Simulation summary

formula  case  functional  remark  ⟨ICOHP⟩ of F–Si bonds, added F bound to 1 Si [eV]  average F–Si ICOBI of added F atoms coordinated to 1 Si
initially bare CoSi2(111), ending in a Si-Co-Si trilayer, after adsorbing 12.8 F per nm²  1.10 nm² surface cell  r2SCAN+rVV10  a rebuilt layer, which a real surface needn't reach; from a provisional projection  -8.40  0.66
α-cristobalite SiO2(101) with 4.9 F per nm², after adsorbing 3.7 HF per nm²  1.63 nm² cell  r2SCAN+rVV10  a rebuilt layer, which a real surface needn't reach; from a provisional projection  -9.04  0.67
H-terminated Si(110) (one H per top Si atom) with 2.4 H per nm² replaced by F  1.25 nm² surface cell  r2SCAN+rVV10  from a provisional projection  -7.87  0.64
4H-SiC(0001), with one H on each top Si atom, after adsorbing 1.0 HF per nm²  0.98 nm² surface cell  r2SCAN+rVV10  a rebuilt layer, which a real surface needn't reach; from a provisional projection; on the hexagonally stacked one of this polytype's two terraces  -8.56  0.64
rearranged form of amorphous Si3N4 with F and NH, after replacing 0.9 N per nm² by 3 F each  1.16 nm² surface cell  r2SCAN+rVV10  from a provisional projection; one patch of a glass that a learned potential made  -8.67  0.64